Compound & Symmetry & Case & Theory & Work function [eV] \\
\hline
(100) BaAg$_{2}$Ge$_{2}$ surface & I4/mmm & t$_{film}$ = 6.8 Å & r2SCAN+SOC & 3.6 \\